Task: estimate the r2SCAN+rVV10 result for wurtzite Al$_{0.75}$Sc$_{0.25}$N doped with Si (12.5% of cation sites), charge-compensated by cation vacancies (4.17% of cation sites) (fully relaxed, single Al$_{28}$Sc$_{12}$Si$_6$N$_{48}$ SQS, single domain).
Answer: clamped-ion piezoelectric coefficient e33 -0.43 C m⁻², ionic contribution to the piezoelectric coefficient e33 2.69 C m⁻² and elastic constant C33 without internal-strain relaxation 406 GPa

Q: What does r2SCAN+rVV10 give for the polar Pca2₁ phase of ZrO$_2$ with 6.25 cat.% Ti (coherently strained (001) film, +3% biaxial, disorder represented by one Zr$_{30}$Ti$_2$O$_{64}$ quasirandom cell, single ferroelectric domain, 1-axis long, 3-axis parallel to the fluorite-referenced polarization)?
A: The clamped-ion piezoelectric coefficient e33 is 0.54 C m⁻², the ionic contribution to the piezoelectric coefficient e33 is -3.13 C m⁻² and the elastic constant C33 without internal-strain relaxation is 400 GPa.

Q: What does r2SCAN+rVV10 give for ferroelectric Pca21-phase HfO$_2$ with uncompensated V_O (3.12% of O sites) (monodomain (111) epilayer, biaxial strain ε$_∥$ = -2%, Hf$_{32}$O$_{62}$ cell, longest lattice axis as 1, direction of P from the fluorite parent as 3)?
A: The clamped-ion piezoelectric coefficient e33 is 0.62 C m⁻², the ionic contribution to the piezoelectric coefficient e33 is -2.71 C m⁻² and the elastic constant C33 without internal-strain relaxation is 460 GPa.

Task: estimate the r2SCAN+rVV10 result for w-AlN:Y with Y at 25% of cation sites, located in every other (0001) cation plane (fully relaxed Al$_{36}$Y$_{12}$N$_{48}$ supercell, single-domain).
Answer: clamped-ion piezoelectric coefficient e33 -0.53 C m⁻², ionic contribution to the piezoelectric coefficient e33 1.97 C m⁻² and elastic constant C33 without internal-strain relaxation 384 GPa

Task: estimate the r2SCAN+rVV10 result for the polar Pca2₁ phase of ZrO$_2$ with 6.25 cat.% Ce (coherently strained (001) film, +2% biaxial, disorder represented by one Zr$_{30}$Ce$_2$O$_{64}$ quasirandom cell, single ferroelectric domain, 1-axis long, 3-axis parallel to the fluorite-referenced polarization).
Answer: clamped-ion piezoelectric coefficient e33 0.61 C m⁻², ionic contribution to the piezoelectric coefficient e33 -2.99 C m⁻² and elastic constant C33 without internal-strain relaxation 399 GPa

Task: estimate the r2SCAN+rVV10 result for GaN (wurtzite), La content 8.33% of cation sites ((0001) film, ε$_{xx}$ = ε$_{yy}$ = +3%, single SQS cell (Ga$_{44}$La$_4$N$_{48}$), single ferroelectric domain).
Answer: clamped-ion piezoelectric coefficient e33 -0.79 C m⁻², ionic contribution to the piezoelectric coefficient e33 2.08 C m⁻² and elastic constant C33 without internal-strain relaxation 379 GPa

Q: What does r2SCAN+rVV10 give for Al$_{0.83}$Sc$_{0.17}$N (wurtzite), Ga content 8.33% of cation sites (fully relaxed, single Al$_{36}$Sc$_8$Ga$_4$N$_{48}$ SQS, single domain)?
A: The clamped-ion piezoelectric coefficient e33 is -0.54 C m⁻², the ionic contribution to the piezoelectric coefficient e33 is 2.41 C m⁻² and the elastic constant C33 without internal-strain relaxation is 415 GPa.

Q: What does r2SCAN+rVV10 give for Pca2₁ ZrO$_2$ with 3.12% Sc on cation sites and 1.56% Cl on anion sites (no applied stress, random alloy modelled by one Zr$_{31}$ScO$_{63}$Cl SQS, single-domain, axis convention: 1 the longest axis, 3 parallel to P on the fluorite-referenced branch)?
A: The clamped-ion piezoelectric coefficient e33 is 0.64 C m⁻², the ionic contribution to the piezoelectric coefficient e33 is -2.37 C m⁻² and the elastic constant C33 without internal-strain relaxation is 412 GPa.

Task: estimate the r2SCAN+rVV10 result for magnesium- and hafnium-codoped wurtzite GaN, with 16.7% and 16.7% of cation sites occupied, respectively ((0001) film, ε$_{xx}$ = ε$_{yy}$ = -2%, single SQS cell (Ga$_{32}$Mg$_8$Hf$_8$N$_{48}$), single ferroelectric domain).
Answer: clamped-ion piezoelectric coefficient e33 -0.88 C m⁻², ionic contribution to the piezoelectric coefficient e33 1.95 C m⁻² and elastic constant C33 without internal-strain relaxation 419 GPa

Task: estimate the r2SCAN+rVV10 result for Pca2₁ HfO$_2$ with 6.25% Y on cation sites, compensated by vacancies on 1.56% of O sites (no applied stress, random alloy modelled by one Hf$_{30}$Y$_2$O$_{63}$ SQS, single-domain, axis convention: 1 the longest axis, 3 parallel to P on the fluorite-referenced branch).
Answer: clamped-ion piezoelectric coefficient e33 0.58 C m⁻², ionic contribution to the piezoelectric coefficient e33 -1.92 C m⁻² and elastic constant C33 without internal-strain relaxation 443 GPa

Q: What does r2SCAN+rVV10 give for calcium- and zirconium-codoped wurtzite GaN, with 16.7% and 16.7% of cation sites occupied, respectively (fully relaxed, single Ga$_{32}$Ca$_8$Zr$_8$N$_{48}$ SQS, single domain)?
A: The clamped-ion piezoelectric coefficient e33 is -0.82 C m⁻², the ionic contribution to the piezoelectric coefficient e33 is 2.31 C m⁻² and the elastic constant C33 without internal-strain relaxation is 348 GPa.

Task: estimate the r2SCAN+rVV10 result for magnesium- and titanium-codoped wurtzite AlN, with 16.7% and 16.7% of cation sites occupied, respectively ((0001) film, ε$_{xx}$ = ε$_{yy}$ = +2%, single SQS cell (Al$_{32}$Mg$_8$Ti$_8$N$_{48}$), single ferroelectric domain).
Answer: clamped-ion piezoelectric coefficient e33 -0.43 C m⁻², ionic contribution to the piezoelectric coefficient e33 3.05 C m⁻² and elastic constant C33 without internal-strain relaxation 365 GPa

Q: What does r2SCAN+rVV10 give for Pca2₁ ZrO$_2$ with 12.5% Sb on cation sites, compensated by vacancies on 3.12% of O sites (no applied stress, random alloy modelled by one Zr$_{28}$Sb$_4$O$_{62}$ SQS, single-domain, axis convention: 1 the longest axis, 3 parallel to P on the fluorite-referenced branch) (remark: functionals disagree widely)?
A: The clamped-ion piezoelectric coefficient e33 is 0.63 C m⁻² and the ionic contribution to the piezoelectric coefficient e33 is -3.02 C m⁻².

Task: estimate the r2SCAN+rVV10 result for ZnO (wurtzite), Be content 25% of cation sites (fully relaxed, single Zn$_{36}$Be$_{12}$O$_{48}$ SQS, single domain) (remark: functionals disagree widely).
Answer: clamped-ion piezoelectric coefficient e33 -0.65 C m⁻² and ionic contribution to the piezoelectric coefficient e33 1.78 C m⁻²

Task: estimate the r2SCAN+rVV10 result for boron- and gadolinium-codoped wurtzite AlN, with 4.17% and 4.17% of cation sites occupied, respectively (fully relaxed, single Al$_{44}$B$_2$Gd$_2$N$_{48}$ SQS, single domain).
Answer: clamped-ion piezoelectric coefficient e33 -0.47 C m⁻², ionic contribution to the piezoelectric coefficient e33 1.97 C m⁻² and elastic constant C33 without internal-strain relaxation 466 GPa

Q: What does r2SCAN+rVV10 give for calcium- and zirconium-codoped wurtzite GaN, with 25% and 25% of cation sites occupied, respectively (fully relaxed, single Ga$_{24}$Ca$_{12}$Zr$_{12}$N$_{48}$ SQS, single domain)?
A: The clamped-ion piezoelectric coefficient e33 is -0.72 C m⁻², the ionic contribution to the piezoelectric coefficient e33 is 3.01 C m⁻² and the elastic constant C33 without internal-strain relaxation is 306 GPa.

Task: estimate the r2SCAN+rVV10 result for polar orthorhombic HfO$_2$ (space group Pca2_1) with 3.12% of the cations replaced by Al and 3.12% by Nb (no applied stress, random alloy modelled by one Hf$_{30}$AlNbO$_{64}$ SQS, single-domain, axis convention: 1 the longest axis, 3 parallel to P on the fluorite-referenced branch).
Answer: clamped-ion piezoelectric coefficient e33 0.61 C m⁻², ionic contribution to the piezoelectric coefficient e33 -2.10 C m⁻² and elastic constant C33 without internal-strain relaxation 458 GPa

Q: What does r2SCAN+rVV10 give for polar orthorhombic (Pca21) HfO2 with Sc on 12.5% of the cation sites and compensating vacancies on 3.12% of the O sites (stress-free, one quasi-random Hf28Sc4O62 cell, single domain, axis 1 the long one and 3 along the polarization as counted from fluorite)?
A: The clamped-ion piezoelectric coefficient e33 is 0.52 C m⁻², the ionic contribution to the piezoelectric coefficient e33 is -1.49 C m⁻² and the elastic constant C33 without internal-strain relaxation is 446 GPa.

Q: What does r2SCAN+rVV10 give for lithium- and tantalum-codoped wurtzite GaN, with 12.5% and 12.5% of cation sites occupied, respectively (fully relaxed, single Ga$_{36}$Li$_6$Ta$_6$N$_{48}$ SQS, single domain) (remark: functionals disagree widely)?
A: The clamped-ion piezoelectric coefficient e33 is -0.68 C m⁻² and the ionic contribution to the piezoelectric coefficient e33 is 0.46 C m⁻².

Task: estimate the r2SCAN+rVV10 result for Pca2₁ HfO$_2$ with 18.8% Sm on cation sites, compensated by vacancies on 4.69% of O sites (no applied stress, random alloy modelled by one Hf$_{26}$Sm$_6$O$_{61}$ SQS, single-domain, axis convention: 1 the longest axis, 3 parallel to P on the fluorite-referenced branch) (remark: the polar phase is strongly distorted).
Answer: clamped-ion piezoelectric coefficient e33 0.37 C m⁻², ionic contribution to the piezoelectric coefficient e33 -1.08 C m⁻² and elastic constant C33 without internal-strain relaxation 424 GPa

Q: What does r2SCAN+rVV10 give for Al$_{0.67}$Sc$_{0.33}$N (wurtzite), Ga content 16.7% of cation sites ((0001) film, ε$_{xx}$ = ε$_{yy}$ = +2%, single SQS cell (Al$_{24}$Sc$_{16}$Ga$_8$N$_{48}$), single ferroelectric domain)?
A: The clamped-ion piezoelectric coefficient e33 is -0.46 C m⁻², the ionic contribution to the piezoelectric coefficient e33 is 3.52 C m⁻² and the elastic constant C33 without internal-strain relaxation is 340 GPa.

Q: What does r2SCAN+rVV10 give for polar orthorhombic (Pca21) HfO2 with Y on 6.25% of the cation sites, Sc on 6.25% of the cation sites and compensating vacancies on 3.12% of the O sites (stress-free, one quasi-random Hf28Y2Sc2O62 cell, single domain, axis 1 the long one and 3 along the polarization as counted from fluorite)?
A: The clamped-ion piezoelectric coefficient e33 is 0.53 C m⁻², the ionic contribution to the piezoelectric coefficient e33 is -1.60 C m⁻² and the elastic constant C33 without internal-strain relaxation is 439 GPa.

Q: What does r2SCAN+rVV10 give for Al$_{0.67}$Sc$_{0.33}$N (wurtzite), Y content 16.7% of cation sites (fully relaxed, single Al$_{24}$Sc$_{16}$Y$_8$N$_{48}$ SQS, single domain)?
A: The clamped-ion piezoelectric coefficient e33 is -0.46 C m⁻², the ionic contribution to the piezoelectric coefficient e33 is 3.40 C m⁻² and the elastic constant C33 without internal-strain relaxation is 323 GPa.

Task: estimate the r2SCAN+rVV10 result for Pca2₁ HfO$_2$ with 6.25% Ca on cation sites, compensated by vacancies on 3.12% of O sites (coherently strained (111) film, -2% biaxial, disorder represented by one Hf$_{30}$Ca$_2$O$_{62}$ quasirandom cell, single ferroelectric domain, 1-axis long, 3-axis parallel to the fluorite-referenced polarization).
Answer: clamped-ion piezoelectric coefficient e33 0.54 C m⁻², ionic contribution to the piezoelectric coefficient e33 -2.14 C m⁻² and elastic constant C33 without internal-strain relaxation 455 GPa

Q: What does r2SCAN+rVV10 give for beryllium- and hafnium-codoped wurtzite AlN, with 16.7% and 16.7% of cation sites occupied, respectively (fully relaxed, single Al$_{32}$Be$_8$Hf$_8$N$_{48}$ SQS, single domain)?
A: The clamped-ion piezoelectric coefficient e33 is -0.48 C m⁻², the ionic contribution to the piezoelectric coefficient e33 is 2.92 C m⁻² and the elastic constant C33 without internal-strain relaxation is 434 GPa.

Task: estimate the r2SCAN+rVV10 result for Si,C-codoped wurtzite Al$_{0.67}$Sc$_{0.33}$N with 8.33% of the cation sites occupied by Si and 8.33% of the anion sites by C (fully relaxed, single Al$_{28}$Sc$_{16}$Si$_4$C$_4$N$_{44}$ SQS, single domain).
Answer: clamped-ion piezoelectric coefficient e33 -0.49 C m⁻², ionic contribution to the piezoelectric coefficient e33 3.27 C m⁻² and elastic constant C33 without internal-strain relaxation 374 GPa

Q: What does r2SCAN+rVV10 give for magnesium- and titanium-codoped wurtzite AlN, with 8.33% and 8.33% of cation sites occupied, respectively ((0001) film, ε$_{xx}$ = ε$_{yy}$ = -1%, single SQS cell (Al$_{40}$Mg$_4$Ti$_4$N$_{48}$), single ferroelectric domain)?
A: The clamped-ion piezoelectric coefficient e33 is -0.53 C m⁻², the ionic contribution to the piezoelectric coefficient e33 is 2.13 C m⁻² and the elastic constant C33 without internal-strain relaxation is 454 GPa.

Q: What does r2SCAN+rVV10 give for Pca2₁ ZrO$_2$ with 6.25% Sm on cation sites, compensated by vacancies on 1.56% of O sites (no applied stress, random alloy modelled by one Zr$_{30}$Sm$_2$O$_{63}$ SQS, single-domain, axis convention: 1 the longest axis, 3 parallel to P on the fluorite-referenced branch)?
A: The clamped-ion piezoelectric coefficient e33 is 0.61 C m⁻², the ionic contribution to the piezoelectric coefficient e33 is -2.30 C m⁻² and the elastic constant C33 without internal-strain relaxation is 413 GPa.

Task: estimate the r2SCAN+rVV10 result for gallium- and yttrium-codoped wurtzite AlN, with 12.5% and 12.5% of cation sites occupied, respectively (fully relaxed, single Al$_{36}$Ga$_6$Y$_6$N$_{48}$ SQS, single domain).
Answer: clamped-ion piezoelectric coefficient e33 -0.55 C m⁻², ionic contribution to the piezoelectric coefficient e33 2.21 C m⁻² and elastic constant C33 without internal-strain relaxation 418 GPa

Task: estimate the r2SCAN+rVV10 result for BeO (wurtzite), Mg content 25% of cation sites (fully relaxed, single Be$_{36}$Mg$_{12}$O$_{48}$ SQS, single domain).
Answer: clamped-ion piezoelectric coefficient e33 -0.41 C m⁻², ionic contribution to the piezoelectric coefficient e33 1.74 C m⁻² and elastic constant C33 without internal-strain relaxation 423 GPa

Q: What does r2SCAN+rVV10 give for wurtzite AlN with Zn on 25% of the cation sites and Ta on 12.5% of the cation sites (stress-free, one quasi-random Al30Zn12Ta6N48 cell, single domain)?
A: The clamped-ion piezoelectric coefficient e33 is -0.67 C m⁻², the ionic contribution to the piezoelectric coefficient e33 is 2.40 C m⁻² and the elastic constant C33 without internal-strain relaxation is 434 GPa.

Q: What does r2SCAN+rVV10 give for GaN in the wurtzite structure ((0001) thin film under -1% epitaxial strain, equal biaxial, single domain)?
A: The clamped-ion piezoelectric coefficient e33 is -0.90 C m⁻², the ionic contribution to the piezoelectric coefficient e33 is 1.59 C m⁻² and the elastic constant C33 without internal-strain relaxation is 485 GPa.